Relaxed structures from a DFT study of P on Si's site near the interface of SiO2 on Si(001) (model 3)

They can include metastable forms and reference structures, such as a clean host or a free molecule. Learned potentials proposed many of the starting structures, and made any amorphous part.

A periodic cell (H6O69PSi132, charge -1), relaxed in r2SCAN:
208
Lattice="10.8886 0 0 0 10.8886 0 0.5359 0.1607 30.0152" pbc="T T T"
O 2.735 8.079 0.238
O 8.298 2.706 0.268
Si 3.855 9.303 0.443
Si 4.408 4.082 0.624
Si 1.315 1.286 0.737
Si 7.217 1.551 0.735
Si 1.586 7.026 0.662
Si 9.126 9.083 0.733
Si 9.417 3.768 0.845
Si 7.426 7.373 0.763
Si 2.793 5.35 1.855
Si 5.511 8.222 1.861
Si 2.825 10.857 1.948
Si 8.299 5.515 1.965
Si 0.047 8.185 1.999
Si 5.649 2.731 2.055
Si 8.25 10.818 2.065
Si 10.919 2.6 2.176
Si 4.211 6.75 3.223
Si 4.187 1.343 3.314
Si 1.47 4.051 3.339
Si 1.431 9.56 3.344
Si 6.958 4.141 3.386
Si 9.672 6.776 3.396
Si 6.792 9.523 3.37
Si 9.59 1.242 3.491
Si 2.832 8.13 4.611
Si 2.839 2.702 4.696
Si 8.27 2.719 4.746
Si 0.143 5.417 4.736
Si 5.525 5.452 4.702
Si 8.235 8.157 4.687
Si 5.513 10.904 4.744
Si 0.104 10.825 4.805
Si 4.152 9.495 6.044
Si 1.471 1.349 6.083
Si 6.892 1.371 6.096
Si 4.188 4.075 6.067
Si 9.66 4.056 6.091
Si 1.505 6.803 6.056
Si 6.896 6.801 6.073
Si 9.595 9.479 6.106
Si 5.543 2.731 7.444
Si 2.844 5.442 7.439
Si 8.276 5.427 7.417
Si 10.998 8.132 7.425
Si 5.533 8.169 7.428
Si 2.817 10.862 7.427
Si 8.26 10.885 7.448
Si 11.009 2.699 7.459
Si 9.632 1.346 8.823
Si 4.178 1.356 8.771
Si 1.487 4.068 8.799
Si 6.925 4.079 8.802
Si 4.199 6.805 8.817
Si 9.648 6.77 8.783
Si 1.452 9.508 8.793
Si 6.886 9.534 8.801
Si 11.008 5.413 10.148
Si 8.27 8.141 10.109
Si 5.526 10.92 10.148
Si 2.856 2.714 10.159
Si 8.273 2.722 10.184
Si 5.58 5.444 10.167
Si 2.821 8.173 10.168
Si 11 10.864 10.171
Si 1.501 1.344 11.511
Si 6.862 1.388 11.537
Si 4.23 4.077 11.529
Si 9.661 4.079 11.54
Si 1.483 6.763 11.51
Si 6.947 6.805 11.526
Si 9.605 9.483 11.485
Si 4.172 9.577 11.517
Si 10.944 8.079 12.825
Si 5.569 8.217 12.81
Si 8.202 10.837 12.803
Si 11.046 2.702 12.856
Si 2.896 5.445 12.881
Si 8.311 5.448 12.916
Si 2.837 10.918 12.943
Si 5.555 2.768 12.979
Si 9.587 1.306 14.066
Si 1.415 9.429 14.121
Si 1.552 4.054 14.22
Si 4.272 6.884 14.197
Si 6.961 4.155 14.343
Si 9.652 6.786 14.331
Si 6.875 9.523 14.253
Si 4.196 1.404 14.372
Si 10.878 10.751 15.385
Si 8.372 2.671 15.532
Si 2.804 8.169 15.508
Si 11.094 5.385 15.593
Si 8.257 8.198 15.641
Si 3.054 2.982 15.737
Si 5.765 5.765 15.65
Si 5.572 10.902 15.679
O 1.067 0.88 16.094
Si 10.11 3.635 16.787
Si 7.26 1.152 16.931
Si 4.22 4.633 16.861
Si 1.787 6.56 16.885
Si 3.985 9.625 16.881
Si 9.4 9.761 16.907
Si 0.841 2.01 17.234
O 2.353 2.612 17.232
Si 6.907 7.143 17.256
O 3.01 5.606 17.424
O 8.343 10.91 17.443
H 3.074 10.553 17.608
O 5.01 4.006 18.14
O 6.753 2.003 18.232
H 9.711 4.008 18.157
O 1.078 7.217 18.197
O 9.994 9.003 18.237
Si 5.362 8.541 18.378
O 0.375 1.229 18.568
Si 6.314 3.418 18.884
O 7.555 4.472 18.894
O 9.565 6.442 18.936
Si 10.623 7.682 18.951
Si 7.986 6.037 19.128
O 5.967 9.836 19.214
O 4.768 7.524 19.535
Si 10.964 1.233 20.151
O 5.863 3.152 20.395
O 11.052 8.117 20.448
O 9.363 1.166 20.453
O 0.707 2.587 20.738
O 7.735 6.339 20.718
Si 5.66 10.416 20.704
O 4.689 0.814 20.758
O 0.728 10.759 20.754
O 3.293 2.975 21.066
Si 4.575 7.682 21.145
Si 4.759 2.356 21.259
O 7.064 10.89 21.317
Si 10.949 9.425 21.399
O 1.625 4.962 21.478
O 3.058 7.264 21.507
O 4.926 9.223 21.527
Si 8.618 0.256 21.584
Si 1.819 3.343 21.631
O 9.367 9.71 21.629
O 5.55 6.716 21.984
Si 7.044 6.144 22.183
Si 2.376 6.081 22.381
O 7.014 4.587 22.642
O 5.293 2.512 22.779
O 0.794 9.154 22.798
O 8.773 1.008 22.988
O 1.578 2.819 23.136
O 3.539 5.283 23.171
O 7.76 7.007 23.353
O 1.395 6.713 23.487
Si 6.268 3.511 23.615
H 2.002 3.26 23.88
Si 0.702 8.08 24.002
O 10.063 7.732 24.309
O 7.312 2.603 24.442
Si 8.18 1.236 24.469
O 5.389 4.337 24.687
Si 4 5.153 24.713
Si 8.599 7.248 24.725
O 7.255 10.835 24.862
O 1.404 8.679 25.3
O 9.48 1.429 25.407
O 2.798 4.274 25.37
O 4.211 6.606 25.366
O 8.678 5.833 25.524
O 7.988 8.416 25.673
O 5.496 8.917 25.81
Si 6.947 9.641 25.94
H 2.914 10.599 25.935
O 0.837 2.685 26.174
Si 4.632 7.713 26.495
Si 2.21 9.442 26.49
Si 10.216 2.22 26.606
Si 2.111 3.554 26.652
O 9.403 3.597 26.902
Si 8.986 5.164 26.972
O 3.263 8.342 27.071
O 3.219 2.578 27.303
O 5.266 4.255 27.42
O 7.064 10.37 27.398
O 5.598 1.573 27.585
O 10.229 5.99 27.633
O 5.512 6.898 27.593
O 1.133 9.941 27.59
O 1.69 4.725 27.674
P 7.135 1.067 27.789
O 10.386 1.167 27.835
O 7.647 5.302 27.863
Si 4.667 2.836 27.972
Si 6.065 5.479 28.141
Si 0.572 5.478 28.564
Si 11.052 10.765 28.582
O 4.825 10.143 29.143
O 9.934 9.745 29.182
O 1.299 6.684 29.338
H 7.731 7.27 29.34
O 7.206 0.967 29.395
O 4.5 3.076 29.563
O 10.848 4.397 29.584
O 5.795 5.348 29.743
H 2.399 2.411 29.791
O 0.947 0.381 29.891

A periodic cell (H6O69PSi132, net moment 1 μB), relaxed in r2SCAN:
208
Lattice="10.8886 0 0 0 10.8886 0 0.5359 0.1607 30.0152" pbc="T T T"
O 2.845 8.206 0.118
O 8.299 2.669 0.209
Si 1.689 7.104 0.607
Si 1.292 1.29 0.715
Si 4.413 4.087 0.662
Si 9.15 9.077 0.749
Si 3.935 9.299 0.703
Si 7.256 1.561 0.842
Si 9.414 3.749 0.829
Si 7.469 7.369 0.781
Si 2.83 5.405 1.839
Si 2.833 0.047 1.973
Si 8.33 5.498 1.96
Si 0.103 8.198 1.956
Si 5.601 8.2 1.955
Si 5.673 2.761 2.086
Si 8.311 10.81 2.098
Si 10.924 2.604 2.161
Si 4.228 1.375 3.348
Si 1.489 4.075 3.304
Si 4.222 6.758 3.26
Si 1.462 9.556 3.34
Si 6.998 4.161 3.408
Si 9.725 6.778 3.364
Si 6.847 9.559 3.425
Si 9.626 1.26 3.515
Si 2.857 8.146 4.618
Si 2.851 2.737 4.678
Si 8.295 2.731 4.748
Si 0.168 5.42 4.718
Si 5.559 5.465 4.712
Si 8.293 8.153 4.666
Si 5.534 0.032 4.768
Si 0.146 10.838 4.798
Si 1.523 6.807 6.048
Si 1.502 1.37 6.077
Si 6.919 1.391 6.103
Si 4.207 4.091 6.063
Si 9.685 4.067 6.086
Si 6.938 6.82 6.067
Si 4.173 9.505 6.055
Si 9.632 9.484 6.093
Si 0.14 2.709 7.449
Si 5.56 2.746 7.438
Si 8.301 5.434 7.408
Si 2.863 5.453 7.429
Si 0.132 8.136 7.414
Si 5.562 8.177 7.418
Si 2.837 10.878 7.422
Si 8.289 10.89 7.43
Si 4.197 1.369 8.766
Si 9.65 1.354 8.812
Si 1.506 4.077 8.789
Si 6.944 4.091 8.794
Si 4.22 6.815 8.806
Si 9.666 6.779 8.775
Si 1.47 9.517 8.782
Si 6.911 9.545 8.789
Si 11.023 5.419 10.138
Si 8.286 8.148 10.098
Si 5.544 10.927 10.136
Si 2.869 2.722 10.151
Si 8.286 2.727 10.172
Si 5.594 5.451 10.157
Si 2.838 8.181 10.155
Si 11.013 10.87 10.16
Si 1.512 1.35 11.501
Si 6.872 1.394 11.53
Si 4.241 4.083 11.521
Si 9.673 4.084 11.53
Si 1.497 6.769 11.501
Si 6.959 6.813 11.516
Si 9.617 9.49 11.475
Si 4.186 9.585 11.507
Si 11.055 2.705 12.848
Si 10.954 8.086 12.815
Si 5.576 8.221 12.802
Si 8.209 10.839 12.794
Si 2.904 5.447 12.876
Si 8.318 5.451 12.905
Si 2.846 10.923 12.934
Si 5.557 2.77 12.973
Si 9.592 1.309 14.057
Si 1.422 9.435 14.115
Si 1.559 4.053 14.217
Si 4.276 6.889 14.192
Si 6.88 9.525 14.247
Si 6.963 4.157 14.33
Si 9.657 6.792 14.319
Si 4.195 1.409 14.374
Si 10.875 10.748 15.379
Si 8.37 2.672 15.52
Si 2.807 8.172 15.507
Si 11.097 5.39 15.578
Si 5.758 5.756 15.644
Si 8.255 8.194 15.637
Si 5.576 10.903 15.674
Si 3.039 2.972 15.755
O 1.053 0.876 16.104
Si 10.098 3.65 16.771
Si 7.261 1.155 16.925
Si 4.212 4.629 16.863
Si 1.785 6.561 16.88
Si 3.991 9.627 16.882
Si 9.394 9.758 16.903
Si 0.807 2.011 17.233
O 2.325 2.606 17.249
Si 6.902 7.134 17.253
O 3.009 5.611 17.425
O 8.341 10.91 17.443
H 3.082 10.557 17.612
O 5.007 4.014 18.149
H 9.692 4.03 18.137
O 6.754 2.005 18.232
O 1.067 7.208 18.195
O 9.984 9.001 18.241
Si 5.363 8.534 18.38
O 11.174 1.227 18.555
Si 6.306 3.415 18.887
O 7.547 4.469 18.932
Si 10.613 7.678 18.946
O 9.552 6.441 18.961
Si 7.973 6.038 19.136
O 5.97 9.819 19.24
O 4.767 7.514 19.542
Si 10.91 1.23 20.141
O 5.841 3.134 20.398
O 11.049 8.112 20.448
O 9.324 1.173 20.535
O 0.668 2.587 20.7
O 7.712 6.348 20.734
Si 5.641 10.398 20.719
O 0.694 10.763 20.742
O 4.667 0.795 20.773
O 3.259 2.957 21.062
Si 4.555 7.669 21.143
Si 4.728 2.343 21.247
O 1.585 4.958 21.405
Si 10.935 9.422 21.385
O 7.031 10.87 21.374
O 3.03 7.264 21.499
O 4.906 9.205 21.548
Si 8.588 0.224 21.633
Si 1.776 3.34 21.588
O 9.352 9.688 21.645
O 5.512 6.695 22.007
Si 7.015 6.138 22.185
Si 2.315 6.071 22.322
O 7.002 4.579 22.659
O 5.245 2.517 22.78
O 0.788 9.164 22.791
O 8.718 0.902 23.09
O 1.5 2.844 23.101
O 3.459 5.248 23.126
O 1.312 6.682 23.429
O 7.714 6.999 23.382
Si 6.224 3.511 23.607
H 1.964 3.26 23.833
Si 0.671 8.065 23.963
O 10.022 7.79 24.311
Si 8.103 1.22 24.533
O 7.236 2.583 24.467
O 5.344 4.36 24.673
Si 3.93 5.128 24.652
Si 8.584 7.241 24.724
O 7.164 10.854 25.041
O 2.766 4.229 25.348
O 4.078 6.59 25.317
O 1.408 8.599 25.28
O 9.354 1.429 25.532
O 8.72 5.835 25.529
O 7.947 8.392 25.713
O 5.431 8.853 25.851
H 2.889 10.547 25.917
Si 6.875 9.567 25.97
O 0.813 2.655 26.186
Si 4.543 7.621 26.473
Si 2.16 9.398 26.464
Si 2.09 3.533 26.638
Si 10.196 2.225 26.653
O 9.395 3.607 26.959
Si 9.025 5.19 26.987
O 3.238 8.338 27.108
O 3.221 2.563 27.288
O 5.435 4.051 27.437
O 5.416 6.753 27.537
O 1.087 9.938 27.548
O 6.916 10.223 27.531
O 10.28 6.01 27.631
O 1.708 4.699 27.675
O 5.417 1.336 27.791
O 10.361 1.18 27.885
O 7.677 5.364 27.859
Si 4.621 2.79 28.04
Si 6.093 5.394 28.126
P 6.159 0.208 28.556
Si 0.62 5.498 28.574
Si 11.033 10.753 28.585
O 9.909 9.746 29.181
O 1.415 6.705 29.289
O 5.147 10.216 29.289
H 7.679 7.302 29.367
O 7.171 0.866 29.481
O 4.458 3.057 29.611
O 10.866 4.442 29.598
H 2.344 2.391 29.727
O 5.798 5.3 29.715
O 0.993 0.322 29.871

A periodic cell (H6O69PSi132, net moment 1 μB), relaxed in r2SCAN:
208
Lattice="10.8886 0 0 0 10.8886 0 0.5359 0.1607 30.0152" pbc="T T T"
O 8.311 2.706 0.265
O 2.732 8.087 0.262
Si 3.846 9.283 0.499
Si 4.405 4.091 0.602
Si 1.313 1.273 0.702
Si 7.221 1.551 0.711
Si 1.575 7.017 0.656
Si 7.418 7.38 0.745
Si 9.119 9.09 0.712
Si 9.427 3.769 0.829
Si 2.792 5.346 1.849
Si 5.529 8.202 1.927
Si 5.651 2.737 2.031
Si 8.291 5.516 1.97
Si 10.92 8.182 1.988
Si 2.8 10.89 2.007
Si 8.25 10.822 2.054
Si 0.046 2.596 2.174
Si 4.188 6.737 3.236
Si 4.209 1.361 3.324
Si 1.475 4.052 3.339
Si 1.419 9.538 3.348
Si 6.954 4.135 3.377
Si 9.668 6.775 3.396
Si 6.808 9.541 3.389
Si 9.594 1.242 3.477
Si 2.824 8.123 4.635
Si 2.84 2.709 4.708
Si 8.271 2.718 4.747
Si 0.14 5.414 4.738
Si 5.535 5.45 4.709
Si 8.243 8.155 4.703
Si 0.101 10.833 4.81
Si 5.515 10.909 4.763
Si 1.475 1.349 6.088
Si 6.899 1.373 6.105
Si 4.193 4.08 6.076
Si 9.659 4.053 6.092
Si 1.497 6.793 6.07
Si 6.898 6.803 6.08
Si 4.152 9.496 6.053
Si 9.603 9.48 6.115
Si 8.278 5.425 7.426
Si 11 8.13 7.439
Si 5.533 8.168 7.438
Si 2.817 10.862 7.439
Si 5.55 2.733 7.455
Si 11.008 2.699 7.467
Si 2.844 5.44 7.452
Si 8.265 10.888 7.459
Si 9.635 1.347 8.833
Si 4.181 1.358 8.778
Si 1.488 4.064 8.807
Si 6.928 4.081 8.812
Si 4.2 6.805 8.827
Si 9.648 6.769 8.792
Si 1.454 9.508 8.803
Si 6.889 9.533 8.807
Si 8.27 8.14 10.119
Si 2.858 2.713 10.17
Si 8.276 2.722 10.195
Si 5.581 5.445 10.177
Si 11.01 5.412 10.157
Si 2.824 8.173 10.179
Si 5.528 10.92 10.155
Si 11.002 10.864 10.182
Si 1.503 1.343 11.521
Si 6.863 1.388 11.544
Si 4.232 4.076 11.538
Si 1.484 6.762 11.518
Si 6.949 6.804 11.536
Si 9.606 9.482 11.493
Si 4.175 9.577 11.525
Si 9.663 4.079 11.55
Si 10.945 8.077 12.832
Si 5.57 8.217 12.819
Si 8.201 10.836 12.81
Si 11.049 2.701 12.866
Si 2.897 5.444 12.89
Si 8.313 5.447 12.926
Si 5.557 2.768 12.987
Si 2.839 10.917 12.952
Si 9.586 1.305 14.071
Si 1.417 9.426 14.127
Si 1.554 4.053 14.23
Si 4.273 6.883 14.205
Si 9.654 6.785 14.34
Si 6.878 9.522 14.262
Si 4.199 1.404 14.379
Si 6.962 4.154 14.351
Si 10.881 10.751 15.389
Si 8.375 2.671 15.54
Si 2.805 8.168 15.515
Si 11.095 5.384 15.603
Si 8.262 8.2 15.647
Si 3.057 2.981 15.746
Si 5.766 5.765 15.656
Si 5.574 10.901 15.686
O 1.071 0.89 16.078
Si 10.112 3.633 16.796
Si 7.261 1.152 16.939
Si 4.222 4.633 16.87
Si 1.788 6.561 16.895
Si 3.985 9.626 16.885
Si 9.405 9.763 16.916
Si 0.843 2.004 17.234
O 2.355 2.607 17.237
Si 6.911 7.142 17.259
O 3.012 5.606 17.428
O 8.345 10.909 17.445
H 3.072 10.556 17.607
O 5.014 4.006 18.145
O 6.755 2.003 18.236
H 9.711 4.005 18.165
O 1.081 7.219 18.204
O 9.996 9.002 18.244
Si 5.365 8.54 18.38
O 0.374 1.203 18.554
Si 6.316 3.418 18.891
O 7.558 4.472 18.898
O 9.568 6.44 18.937
Si 10.624 7.681 18.96
Si 7.99 6.036 19.131
O 5.969 9.836 19.214
O 4.772 7.52 19.532
Si 10.964 1.222 20.139
O 9.364 1.155 20.442
O 5.865 3.151 20.401
O 11.049 8.114 20.457
O 0.707 2.584 20.708
O 7.734 6.344 20.718
Si 5.662 10.412 20.705
O 4.692 0.81 20.762
O 0.732 10.756 20.755
O 3.291 2.969 21.063
Si 4.573 7.679 21.141
Si 4.757 2.352 21.26
O 7.066 10.882 21.319
O 1.623 4.959 21.447
Si 10.953 9.425 21.406
O 3.054 7.265 21.497
O 4.928 9.217 21.527
Si 8.62 0.256 21.58
Si 1.811 3.34 21.608
O 9.374 9.713 21.648
O 5.543 6.708 21.983
Si 7.04 6.143 22.178
Si 2.367 6.075 22.355
O 7.019 4.586 22.64
O 5.288 2.514 22.783
O 0.802 9.153 22.804
O 8.768 1.026 22.978
O 1.551 2.826 23.114
O 3.529 5.275 23.149
O 7.748 7.009 23.354
O 1.382 6.695 23.466
Si 6.266 3.515 23.61
H 1.991 3.259 23.853
Si 0.7 8.062 23.99
O 10.06 7.726 24.304
Si 8.178 1.244 24.457
O 7.304 2.608 24.451
O 5.387 4.351 24.679
Si 3.991 5.153 24.687
Si 8.596 7.246 24.716
O 7.261 10.837 24.857
O 1.407 8.633 25.303
O 9.475 1.433 25.404
O 2.797 4.272 25.356
O 4.184 6.608 25.35
O 8.674 5.832 25.522
O 7.991 8.414 25.675
O 5.496 8.911 25.78
Si 6.946 9.636 25.918
H 2.887 10.598 25.896
O 0.833 2.687 26.167
Si 4.628 7.712 26.463
Si 2.205 9.434 26.465
Si 10.214 2.224 26.595
Si 2.109 3.556 26.631
O 9.404 3.599 26.913
Si 8.984 5.166 26.965
O 3.285 8.37 27.074
O 3.215 2.581 27.294
O 5.274 4.251 27.41
O 7.029 10.359 27.39
O 5.587 1.566 27.595
O 10.226 5.995 27.633
O 5.508 6.901 27.571
O 1.137 9.935 27.579
O 1.694 4.726 27.661
P 7.126 1.058 27.762
O 10.389 1.171 27.831
O 7.649 5.31 27.868
Si 4.663 2.84 27.957
Si 6.065 5.484 28.121
Si 0.579 5.484 28.544
Si 11.05 10.76 28.558
O 9.928 9.744 29.165
O 1.312 6.69 29.321
H 7.687 7.281 29.33
O 4.844 10.234 29.274
O 7.23 0.964 29.373
O 4.486 3.086 29.551
O 10.866 4.413 29.587
O 5.783 5.363 29.728
H 2.41 2.385 29.754
O 0.945 0.358 29.884

A periodic cell (H6O69PSi132, charge -1), relaxed in r2SCAN:
208
Lattice="10.8886 0 0 0 10.8886 0 0.5359 0.1607 30.0152" pbc="T T T"
O 8.278 2.708 0.142
O 2.819 8.253 0.102
Si 3.991 9.349 0.541
Si 7.159 1.556 0.582
Si 1.655 7.188 0.592
Si 1.302 1.268 0.682
Si 9.4 3.762 0.744
Si 4.254 4.414 0.702
Si 7.431 7.403 0.734
Si 9.101 9.136 0.714
Si 5.545 2.784 1.835
Si 2.868 0.051 1.907
Si 8.302 5.521 1.899
Si 5.575 8.249 1.929
Si 0.056 8.265 1.934
Si 8.246 0.032 2.011
Si 2.798 5.643 2.008
Si 0.046 2.651 2.102
Si 4.224 1.425 3.261
Si 1.466 4.138 3.293
Si 6.897 4.146 3.259
Si 9.698 6.8 3.317
Si 1.461 9.61 3.296
Si 9.611 1.309 3.445
Si 4.237 6.904 3.356
Si 6.845 9.618 3.366
Si 2.847 2.771 4.638
Si 8.275 8.194 4.637
Si 5.525 0.089 4.718
Si 8.25 2.779 4.669
Si 0.137 5.467 4.71
Si 5.565 5.482 4.68
Si 2.834 8.252 4.671
Si 0.129 10.889 4.752
Si 1.488 1.412 6.043
Si 4.2 4.123 6.034
Si 9.639 4.105 6.045
Si 1.504 6.85 6.041
Si 6.929 6.847 6.039
Si 6.912 1.43 6.063
Si 9.629 9.524 6.059
Si 4.171 9.597 6.064
Si 2.822 0.055 7.427
Si 11.002 2.748 7.413
Si 5.554 2.777 7.417
Si 2.852 5.484 7.411
Si 8.287 5.474 7.4
Si 5.551 8.214 7.396
Si 11.006 8.178 7.408
Si 8.279 10.925 7.403
Si 4.194 1.414 8.766
Si 9.643 1.382 8.79
Si 1.49 4.105 8.766
Si 6.933 4.121 8.78
Si 4.213 6.845 8.787
Si 9.66 6.811 8.768
Si 1.464 9.553 8.771
Si 6.908 9.573 8.77
Si 5.539 0.062 10.124
Si 2.857 2.759 10.144
Si 11.018 5.446 10.128
Si 5.584 5.477 10.146
Si 2.832 8.206 10.143
Si 8.278 8.176 10.092
Si 11.005 10.899 10.149
Si 8.279 2.75 10.158
Si 1.509 1.372 11.491
Si 6.872 1.411 11.521
Si 4.236 4.11 11.515
Si 9.67 4.101 11.517
Si 1.496 6.79 11.491
Si 6.956 6.831 11.505
Si 9.617 9.513 11.47
Si 4.185 9.602 11.496
Si 11.05 2.72 12.839
Si 10.954 8.102 12.809
Si 5.573 8.233 12.792
Si 8.21 10.857 12.793
Si 2.9 5.467 12.873
Si 8.315 5.464 12.894
Si 2.843 10.938 12.922
Si 5.553 2.785 12.963
Si 9.599 1.32 14.059
Si 1.428 9.447 14.11
Si 1.56 4.06 14.208
Si 4.28 6.9 14.188
Si 6.884 9.529 14.236
Si 6.966 4.165 14.323
Si 9.66 6.796 14.308
Si 4.195 1.415 14.364
Si 10.878 10.75 15.38
Si 8.372 2.68 15.521
Si 2.816 8.185 15.502
Si 11.096 5.389 15.572
Si 5.76 5.757 15.638
Si 8.255 8.189 15.625
Si 3.035 2.973 15.748
Si 5.575 10.901 15.659
O 1.055 0.862 16.128
Si 10.109 3.642 16.773
Si 7.258 1.146 16.909
Si 4.214 4.624 16.856
Si 1.791 6.564 16.861
Si 4.009 9.625 16.888
Si 9.394 9.749 16.894
O 2.327 2.607 17.242
Si 6.916 7.118 17.242
Si 0.813 2 17.256
O 3.011 5.611 17.407
O 8.343 10.906 17.422
H 3.104 10.557 17.617
O 5 4 18.14
H 9.715 4.027 18.139
O 6.729 1.979 18.21
O 1.073 7.216 18.166
O 9.982 8.989 18.227
Si 5.391 8.521 18.378
O 11.189 1.231 18.585
Si 6.298 3.39 18.876
O 7.55 4.431 18.865
O 9.564 6.419 18.909
Si 10.617 7.663 18.93
Si 7.992 5.991 19.112
O 6.012 9.793 19.238
O 4.793 7.485 19.514
Si 10.934 1.195 20.181
O 5.854 3.109 20.386
O 11.06 8.075 20.427
O 9.352 1.127 20.572
O 7.76 6.244 20.711
Si 5.684 10.357 20.732
O 0.721 10.712 20.741
O 4.713 0.755 20.765
O 0.694 2.545 20.751
O 3.285 2.902 21.035
Si 4.601 7.613 21.128
Si 4.756 2.303 21.254
Si 10.966 9.369 21.395
O 7.071 10.82 21.389
O 1.632 4.899 21.481
O 3.086 7.183 21.477
O 4.939 9.152 21.53
Si 1.826 3.28 21.633
Si 8.625 0.171 21.682
O 9.386 9.632 21.651
O 5.573 6.633 21.952
Si 7.056 6.036 22.169
Si 2.416 6.006 22.366
O 7.017 4.481 22.64
O 5.258 2.468 22.783
O 0.839 9.084 22.778
O 8.773 0.823 23.137
O 1.603 2.74 23.132
O 3.582 5.185 23.131
O 7.774 6.881 23.342
O 1.478 6.654 23.497
Si 6.261 3.428 23.634
H 2.045 3.159 23.881
Si 0.727 8.001 23.977
O 10.089 7.608 24.213
O 7.262 2.476 24.458
Si 8.137 1.117 24.593
O 5.418 4.292 24.712
Si 4.001 5.059 24.685
Si 8.645 7.118 24.691
O 7.261 10.733 25.09
O 2.817 4.143 25.313
O 4.123 6.519 25.344
O 1.356 8.609 25.312
O 8.764 5.713 25.504
O 9.393 1.411 25.562
O 8.049 8.265 25.649
O 5.535 8.751 25.791
H 2.89 10.545 25.85
Si 7 9.438 26.069
O 0.817 2.663 26.165
Si 2.198 9.402 26.45
Si 4.605 7.601 26.464
Si 2.089 3.547 26.635
Si 10.224 2.216 26.68
O 9.422 3.586 27.029
Si 9.006 5.158 27.012
O 3.282 8.337 27.048
O 3.152 2.628 27.415
O 1.635 4.816 27.516
O 5.359 4.05 27.643
O 5.411 6.753 27.585
O 1.173 9.945 27.582
O 7.144 9.863 27.617
O 10.207 6.044 27.686
O 10.438 1.179 27.913
O 7.648 5.344 27.853
Si 6.072 5.4 28.198
P 6.128 0.254 28.289
Si 4.358 3.001 28.452
Si 0.611 5.53 28.534
Si 11.068 10.73 28.59
O 9.951 9.694 29.148
O 5.014 1.783 29.197
O 5.278 10.076 29.224
O 7.319 0.746 29.325
O 1.41 6.707 29.304
H 7.673 7.372 29.314
H 2.318 2.294 29.632
O 3.73 3.996 29.615
O 10.921 4.428 29.561
O 5.888 5.447 29.824
O 0.95 0.266 29.947
